DFT results

Formula	Space group	Theory	Result
Y6Si2SeS3	C2/m, No. 12	DFT-r2SCAN	average QTAIM atomic volume of Y 15.7 Å³; average QTAIM atomic volume of Si 32.9 Å³; average QTAIM atomic volume of Se 31.1 Å³; average QTAIM atomic volume of S 28.7 Å³
Ba2ZnPN	P2_1/m, No. 11	r2SCAN+rVV10	average QTAIM atomic volume of Ba 27.4 Å³; average QTAIM atomic volume of Zn 15.9 Å³; average QTAIM atomic volume of P 34.6 Å³; average QTAIM atomic volume of N 18.0 Å³